Computed values

According to Boltzmann equation in r2SCAN+U, Rh2CrFe2LiO8 (space group P43212) (temperature: 300, grain: 50) has an average phonon linewidth-to-frequency ratio at 300 K from the Boltzmann transport equation with r2SCAN+U of 0.94 % and a relative contribution of phonon coherences to the lattice thermal conductivity at 300 K (BTE, r2SCAN+U) of 1.84 %.
At the Boltzmann equation in r2SCAN+U level, NiMg4O5 (space group R-3m) (temperature: 300) shows an average phonon linewidth-to-frequency ratio at 300 K from the Boltzmann transport equation with r2SCAN+U of 0.90 % and a relative contribution of phonon coherences to the lattice thermal conductivity at 300 K (BTE, r2SCAN+U) of 3.00 %.
According to Boltzmann equation in r2SCAN+U, Cr3Fe2O12 (space group R-3) has an average phonon linewidth-to-frequency ratio at 300 K from the Boltzmann transport equation with r2SCAN+U of 13.1 %.
At the Boltzmann equation in r2SCAN+U level, NiO (space group Fm-3m) (temperature: 300, grain: 20) shows an average phonon linewidth-to-frequency ratio at 300 K from the Boltzmann transport equation with r2SCAN+U of 1.29 % and a relative contribution of phonon coherences to the lattice thermal conductivity at 300 K (BTE, r2SCAN+U) of 0.35 %.